First-principles data

Q: What does DFT-LDA give for a (001)-oriented PbWS4 surface [I41/a] (11.6 Å film) (remark: doubtful: it includes the strain energy of another functional's geometry)?
A: The surface energy is 0.3 J/m2.

Task: estimate the SevenNet-l3i5 (machine-learned potential) result for K2WCl6 [Fm-3m].
Answer: volume 28 Å³/atom